Computed values

With r²SCAN, we obtain for Na_Pt in pyrite N₂Pt (site fraction 1/8) a substitution energy E_sub of 2.0 eV.